DFT results

At the r2SCAN+rVV10 level, the reaction OH* + BuPO3H2 → O2P(OH)Bu* + H2O (BuPO3H2 = butylphosphonic acid) on amorphous HfO2 with 6.7 OH per nm² (1.19 nm² cell) (remark: not checked against measurements; one patch of a glass that a learned potential made) shows a ΔE_r for forming the adsorbed products from the non-interacting reactants of -2.21 eV, a reaction energy to the fully separated products, referenced to the separated reactants of -1.65 eV and a gaseous product desorption energy of 0.55 eV. According to r2SCAN+rVV10, the etch step HF(g) → F (on 3 Ti) + H (on 3 Ti) (HF breaking its H-F bond) on pristine Ti(0001) surface (1.19 nm² cell) (remark: not checked against measurements; r2SCAN+rVV10's magnetism here may be an artefact) has a product energy with respect to the separated reactants of -3.91 eV. According to optB88-vdW//rev-vdW-DF2, the conversion of Al(CH3CH(CH2)CH3)2* and IrF6* into Al(CH3CH(CH2)CH3)2F* and IrF5* on aluminum/iridium-terminated IrAl(110) (remark: this method puts whole depositions too far uphill; the surface itself rearranges; a bond is so stretched that an adsorbate may be little more than its pieces) has a reaction energy E_rxn, non-interacting separate adsorbates of -2.76 eV. According to rev-vdW-DF2//r2SCAN+rVV10, the reaction AlMe3 → AlMe2* + Me* (AlMe3 = trimethylaluminium) at a full inhibitor layer of butanethiol (bound by BuSH → C4H9S* + ½ H2; 5.7 per nm²) on pristine Ru(0001) (1.57 nm² cell) (remark: not checked against measurements; the inhibitors move aside, over an unknown barrier) has a ΔE_r for forming the adsorbed products from the non-interacting reactants of 0.44 eV. According to rev-vdW-DF2, the elementary step MoF4* + * → MoF3* + F* on Mo3Si(110) with Si termination (remark: this method puts whole depositions too far uphill; a bond is so stretched that an adsorbate may be little more than its pieces) has a reaction energy E_rxn, non-interacting separate adsorbates of -0.45 eV. According to r2SCAN+rVV10, the reaction [C6H5S]* + MoCl5 → Cl* + [C6H5S]MoCl4 at a full inhibitor layer of benzenethiol (bound by PhSH + NH2* → C6H5S* + NH3; 3.4 per nm²), less one molecule per cell, on a-Si3N4 with 4.3 NH2/nm² and 4.3 NH/nm² (1.16 nm² cell) (remark: not checked against measurements; its edge-sharing tetrahedra may be unusually reactive; its electronic state is in doubt; one patch of a glass that a learned potential made; the slab has a lower form) has a ΔE_r for forming the adsorbed products from the non-interacting reactants of -1.46 eV. According to rev-vdW-DF2, the elementary step Ir(CH2CHCH2)3* + * → Ir(CH2CHCH2)2* + CH2CHCH2* on Ir(111) (remark: this method puts whole depositions too far uphill) has a reaction energy E_rxn, non-interacting separate adsorbates of -3.16 eV. According to RPBE//rev-vdW-DF2, CH2* + CH* formation from CH2CH* on the (10-11) plane of ε-TaN with a terminating N layer (remark: not checked against measurements) has a reaction energy E_rxn, non-interacting separate adsorbates of -0.74 eV.